{"compound": "amorphous Ga2O3", "system": "Ga atom (neighbours O at 1.86, 1.87 and 1.88 Å; H at 1.62 Å; nearest metal Ga at 3.03 Å; 1.62 Å from the defect) at an O vacancy holding two H (charge +2; as one H on metal and a hydroxyl; the missing O was bonded to 3 Ga; nearest metals Ga at 1.7 Å, Ga at 2.1 Å, Ga at 2.9 Å, Ga at 3.3 Å and Ga at 3.4 Å)", "method": "r2SCAN ΔSCF", "remark": "not checked against measurements; a learned potential made the glass; without the cell's charged background, about 0.2 eV higher per unit of positive charge", "ΔEB(Ga 2p) with respect to the pristine-film Ga average [eV]": 0.53}